Computed values

Calculations on MnP2Ti6 in P-62m with DFT-r2SCAN yield a theoretical E_gap of 0.00 eV. Calculations on CsHS (101) in I4/m (12.0 Å slab) with DFT-HSE06 yield a theoretical E_gap of 4.13 eV. Calculations on Ga4O8Si (001) in C2/m (15.1 Å slab) with HISS yield a theoretical E_gap of 3.88 eV. Calculations on the (110) surface of CoPtNi2 in P4mm (3.7 Å film) with HSEsol yield a theoretical E_gap of 0.00 eV. With PBEsol+DMFT, we obtain for In2OTi6 in P-3m1 a theoretical E_gap of 0.00 eV. With B3PW91, we obtain for Ba2Cu2TeSe2 in P-1 (remark: doubtful: a reported test of magnetic order or of stability may not show what is said of it) a theoretical E_gap of 1.67 eV. Calculations on Ag2GaZn8 (001) in C2/m (19.0 Å slab) with HISS yield a theoretical E_gap of 0.00 eV. With HISS, we obtain for Al2CoSi2 (010) in C2/m (3.7 Å slab) a theoretical E_gap of 0.00 eV. Calculations on the (101) surface of BaIn2Te4 in P4/nbm (13.6 Å film) with r2SCAN+D3(BJ)-ATM yield a theoretical E_gap of 1.34 eV. Calculations on As2O3 in C2 with TASK yield a theoretical E_gap of 4.43 eV. Experiment gives As2O3 (phase not stated) a band gap of 4.0 eV. With DFT-HSE06, we obtain for the (010) surface of La2RhSn4 in Amm2 (9.2 Å film) a theoretical E_gap of 0.00 eV. Calculations on the (110) surface of AgCuIn2Bi2 in F222 (7.2 Å film) with BEEF-vdW yield a theoretical E_gap of 0.00 eV. With HSEsol, we obtain for AsCu2SbSr (100) in P4/nmm (8.8 Å slab) a theoretical E_gap of 0.00 eV. With DFT-HSE06, we obtain for a (110) thin film of Fe3Ni2Pt (film thickness ~7 Å, plane indexed on the ordered lattice, W replacing the outermost Fe atoms) a theoretical E_gap of 0.00 eV. Calculations on Zn8N4H3F in C222 with DFT-HSE06 yield a theoretical E_gap of 1.92 eV. Calculations on BaLa4 (101) in I4/mmm (3.7 Å slab) with DFT-HSE06 yield a theoretical E_gap of 0.00 eV. With optPBE-vdW, we obtain for IrRh2Zn in I4/mmm a theoretical E_gap of 0.00 eV. With HISS, we obtain for CdGaNO (010) in Pca2_1 (13.8 Å slab) a theoretical E_gap of 2.46 eV. Calculations on a (10-10) thin film of InMgNi2 (~11 Å thick, indexed on the ordered crystal's axes) with DFT-HSE06 yield a theoretical E_gap of 0.00 eV. With DFT-HSE06, we obtain for AlCuMnPt (110) in F-43m (10.6 Å slab) a theoretical E_gap of 0.00 eV. Calculations on N3RuTa2 in P-62m with HSE12 yield a theoretical E_gap of 0.00 eV. Calculations on Mn3Ni2 (110) in P4/mmm (7.8 Å slab) with DFT-HSE06 yield a theoretical E_gap of 0.00 eV. With DFT-r2SCAN, we obtain for Pb4SnS4Te in R3m a theoretical E_gap of 0.55 eV. With HSE12s, we obtain for Au4RhSc5 in P4/mmm a theoretical E_gap of 0.00 eV.